Calculations on the (210) surface of CsAgTe (Pmma) with r²SCAN+rVV10 yield a surface energy of 0.27 J/m2.
With r²SCAN+U, we obtain for the (10-12) facet of K2 Ni2 O7 Si2 (P63/mcm) a surface energy of 0.79 J/m2.
Calculations on the (011) surface of Ca2BiRu2O7 (Cmc21) with r²SCAN+rVV10 yield a surface energy of 1.33 J/m2.
With r2SCAN meta-GGA, we obtain for the (203) surface of K3HgInS4 (P212121) (remark: perhaps lowered by a distortion) a surface energy of 0.28 J/m2.